methylated a-SiO2 (SiOCH model) with 2.8 Si-CH3 and 1.4 OH per nm², reaction O-H* + HfCl4 → O-HfCl3* + HCl at a full inhibitor layer of (dimethylamino)trimethylsilane (bound by SiMe3(NMe2) + H* → SiC3H9* + C2H7N; 0.7 per nm²), in-plane cell area 1.45 nm² / r²SCAN+rVV10 (remark: one patch of a glass that a learned potential made; the slab may have a lower form) / H–Cl distance between the reacting atoms in the transition state: 1.43 Å / Hf–O distance between the reacting atoms in the transition state: 2.02 Å / O–H distance between the reacting atoms in the transition state: 1.40 Å / Hf–Cl distance between the reacting atoms in the transition state: 2.79 Å